First-principles data

[PET-OMat-S (machine-learned potential)] tetragonal Mn-Fe-Cd compound MnFe2Cd [P4/mmm, tetragonal]: G_H = 38.41 GPa, isotropic Young's modulus in the Voigt–Reuss–Hill (VRH) scheme = 101.3 GPa, C11 = 119.3 GPa, C12 = 99.11 GPa, C13 = 69.18 GPa, C33 = 126.4 GPa
[SevenNet-0 (machine-learned potential)] monoclinic rubidium barium zinc sulfide (Rb2BaZn2S4) [C2/m, monoclinic]: G_H = 11.31 GPa, isotropic Young's modulus in the Voigt–Reuss–Hill (VRH) scheme = 29.47 GPa, Voigt-Reuss-Hill Poisson ratio ν_VRH = 0.303, isotropic aggregate V_P = 3.347 km s⁻¹, transverse sound velocity v_t of the polycrystalline aggregate = 1.780 km s⁻¹, θ_D from elastic constants = 192.0 K
[SOGGA] cubic V-Cu compound VCu3 [Pm-3m, cubic] (remark: doubtful): G_H = 53.90 GPa, isotropic Young's modulus in the Voigt–Reuss–Hill (VRH) scheme = 145.2 GPa, Voigt-Reuss-Hill Poisson ratio ν_VRH = 0.346, isotropic aggregate V_P = 5.287 km s⁻¹, transverse sound velocity v_t of the polycrystalline aggregate = 2.563 km s⁻¹, θ_D from elastic constants = 372.3 K
[rVV10] CuNCO [Cm]: G_H = 5.81 GPa, isotropic Young's modulus in the Voigt–Reuss–Hill (VRH) scheme = 15.96 GPa, Voigt-Reuss-Hill Poisson ratio ν_VRH = 0.373, isotropic aggregate V_P = 2.959 km s⁻¹, transverse sound velocity v_t of the polycrystalline aggregate = 1.332 km s⁻¹
[MACE-MPA-0 (machine-learned potential)] rhombohedral niobium zirconium tin oxide (NbZr3SnO10) [R3m, rhombohedral]: G_H = 73.25 GPa, isotropic Young's modulus in the Voigt–Reuss–Hill (VRH) scheme = 192.2 GPa, C11 = 279.0 GPa, C12 = 96.64 GPa, C13 = 137.8 GPa, C33 = 228.4 GPa
[AM05] Cs2MgH4 [I4/mmm]: G_H = 12.67 GPa, isotropic Young's modulus in the Voigt–Reuss–Hill (VRH) scheme = 29.65 GPa, C11 = 38.54 GPa, C12 = 9.89 GPa, C13 = 5.34 GPa
[MACE-MPA-0 (machine-learned potential)] rhombohedral Sc-Pd-Pt compound Sc4PdPt3 [R-3m, rhombohedral]: G_H = 39.35 GPa, isotropic Young's modulus in the Voigt–Reuss–Hill (VRH) scheme = 106.9 GPa, C11 = 187.8 GPa, C12 = 99.74 GPa, C13 = 89.79 GPa, C33 = 196.1 GPa
[DFT-PBEsol] hexagonal Co-Ni-Mn compound CoNiMn2 [P-6m2, hexagonal]: G_H = 136.2 GPa, isotropic Young's modulus in the Voigt–Reuss–Hill (VRH) scheme = 353.5 GPa, C11 = 472.0 GPa, C12 = 242.2 GPa, C13 = 160.1 GPa, C33 = 556.6 GPa
[SevenNet-l3i5 (machine-learned potential)] Al4V3C6 [R-3m]: G_H = 100.8 GPa, isotropic Young's modulus in the Voigt–Reuss–Hill (VRH) scheme = 258.3 GPa, C11 = 334.5 GPa, C12 = 161.0 GPa, C13 = 119.5 GPa, C33 = 308.5 GPa
[MACE-MPA-0 (machine-learned potential)] MgSn3N4 [I4/mmm]: G_H = 53.02 GPa, isotropic Young's modulus in the Voigt–Reuss–Hill (VRH) scheme = 139.9 GPa, C11 = 200.3 GPa, C12 = 98.88 GPa, C13 = 94.23 GPa, C33 = 184.7 GPa
[DFT-PBEsol] tetragonal Ru-Co-Pt-Ni compound Ru2CoPtNi2 [P4mm, tetragonal]: G_H = 136.8 GPa, isotropic Young's modulus in the Voigt–Reuss–Hill (VRH) scheme = 352.5 GPa, C11 = 485.7 GPa, C12 = 157.5 GPa, C13 = 212.9 GPa, C33 = 371.6 GPa
[PET-OMat-S (machine-learned potential)] rhombohedral cesium rubidium gold antimonide (CsRb2Au3Sb2) [R-3m, rhombohedral]: G_H = 5.72 GPa, isotropic Young's modulus in the Voigt–Reuss–Hill (VRH) scheme = 15.21 GPa, C11 = 22.06 GPa, C12 = 7.20 GPa, C13 = 11.75 GPa, C33 = 33.93 GPa